Calculated properties

| compound | space group | theory | ⟨d_NN⟩ for Cl [Å] |
|---|---|---|---|
| LaCrCl₃F₃ | Fmm2, orthorhombic | hybrid DFT (HSE06) | 2.337 |
| Te4O6Cl3F | P1 | HSE06+D3 | 2.392 |